DFT results

| Formula | System | Functional | Remark | lg θ_eq for molecular adsorption at 250 °C, with no reactions considered |
|---|---|---|---|---|
| methylated a-SiO2 slab modeling SiOCH, bearing 2.8 Si-CH3 groups and 1.4 OH groups per nm² | GeCl4 adsorbed, 1.45 nm² cell, gas at 10 Pa | transition-state theory on ωB97M-V//r2SCAN+rVV10 | not checked against measurements; one patch of a glass that a learned potential made; the slab may have a lower form | -7.7 |